r²SCAN predicts that Mn$_3$ZnC (space group Pm$\bar{3}$m) has an absorptive part of the interband relative permittivity at 3 eV of 10 and an absorptive part of the interband relative permittivity at 5 eV of 9.5. r²SCAN gives CaRhZn (space group Imma) an absorptive part of the interband relative permittivity at 3 eV of 10 and an absorptive part of the interband relative permittivity at 5 eV of 4.3. r²SCAN predicts that La$_2$Al$_7$ (space group P$\bar{3}$m1) has an absorptive part of the interband relative permittivity at 3 eV of 18 and an absorptive part of the interband relative permittivity at 5 eV of 5.6. r²SCAN gives Ca$_4$Pt (space group Pm$\bar{3}$m) an absorptive part of the interband relative permittivity at 0.5 eV of 39, an absorptive part of the interband relative permittivity at 0.75 eV of 50, an absorptive part of the interband relative permittivity at 1 eV of 35, an absorptive part of the interband relative permittivity at 1.25 eV of 24, an absorptive part of the interband relative permittivity at 1.5 eV of 13 and an absorptive part of the interband relative permittivity at 2 eV of 5.7. r²SCAN predicts that Au$_2$ZrAl (space group Fm$\bar{3}$m) has an absorptive part of the interband relative permittivity at 0.5 eV of 12, an absorptive part of the interband relative permittivity at 0.75 eV of 12, an absorptive part of the interband relative permittivity at 1 eV of 16, an absorptive part of the interband relative permittivity at 1.25 eV of 23, an absorptive part of the interband relative permittivity at 1.5 eV of 24 and an absorptive part of the interband relative permittivity at 2 eV of 21. r²SCAN gives Cu$_5$Au$_2$Si (space group I4/mmm) an absorptive part of the interband relative permittivity at 3 eV of 9.2 and an absorptive part of the interband relative permittivity at 5 eV of 5.8. r²SCAN predicts that Y3CuS2 (space group Immm) has an absorptive part of the interband relative permittivity at 3 eV of 6.4 and an absorptive part of the interband relative permittivity at 5 eV of 4.9. r²SCAN gives YScPtCu (space group Amm2) an absorptive part of the interband relative permittivity at 0.5 eV of 64, an absorptive part of the interband relative permittivity at 0.75 eV of 65, an absorptive part of the interband relative permittivity at 1 eV of 45, an absorptive part of the interband relative permittivity at 1.25 eV of 29, an absorptive part of the interband relative permittivity at 1.5 eV of 20 and an absorptive part of the interband relative permittivity at 2 eV of 12. r²SCAN gives Ba$_4$Pd$_2$O (space group I4/mmm) an absorptive part of the interband relative permittivity at 3 eV of 7.8 and an absorptive part of the interband relative permittivity at 5 eV of 3.5. r²SCAN gives ScHfCu2Ge2 (space group P3m1) an absorptive part of the interband relative permittivity at 0.5 eV of 18, an absorptive part of the interband relative permittivity at 0.75 eV of 16, an absorptive part of the interband relative permittivity at 1 eV of 19, an absorptive part of the interband relative permittivity at 1.25 eV of 17, an absorptive part of the interband relative permittivity at 1.5 eV of 21 and an absorptive part of the interband relative permittivity at 2 eV of 28. r²SCAN gives Mg$_4$Pt$_2$AlSi (space group P$\bar{6}$m2) an absorptive part of the interband relative permittivity at 3 eV of 14 and an absorptive part of the interband relative permittivity at 5 eV of 7.8. r²SCAN gives Zr$_3$TaN$_4$ (space group R$\bar{3}$m) an absorptive part of the interband relative permittivity at 0.5 eV of 80, an absorptive part of the interband relative permittivity at 0.75 eV of 40, an absorptive part of the interband relative permittivity at 1 eV of 16, an absorptive part of the interband relative permittivity at 1.25 eV of 7.9, an absorptive part of the interband relative permittivity at 1.5 eV of 4.2 and an absorptive part of the interband relative permittivity at 2 eV of 2.2. r²SCAN predicts that NiCu$_6$ (space group R$\bar{3}$m) has an absorptive part of the interband relative permittivity at 3 eV of 7.2 and an absorptive part of the interband relative permittivity at 5 eV of 5.3. r²SCAN+rVV10 predicts that Ag$_2$SbAsTe$_4$ (space group P2/m) has an absorptive part of the interband relative permittivity at 3 eV of 12 and an absorptive part of the interband relative permittivity at 5 eV of 1.7. r²SCAN predicts that Hf3N2 (space group R-3c) has an absorptive part of the interband relative permittivity at 0.5 eV of 59, an absorptive part of the interband relative permittivity at 0.75 eV of 40, an absorptive part of the interband relative permittivity at 1 eV of 28, an absorptive part of the interband relative permittivity at 1.25 eV of 23, an absorptive part of the interband relative permittivity at 1.5 eV of 19 and an absorptive part of the interband relative permittivity at 2 eV of 12. r²SCAN+rVV10 predicts that La4GeBiTe2 (space group P2/m) has an absorptive part of the interband relative permittivity at 0.5 eV of 1.1, an absorptive part of the interband relative permittivity at 0.75 eV of 0.34, an absorptive part of the interband relative permittivity at 1 eV of 1.3, an absorptive part of the interband relative permittivity at 1.25 eV of 5.5, an absorptive part of the interband relative permittivity at 1.5 eV of 8.3 and an absorptive part of the interband relative permittivity at 2 eV of 7.1.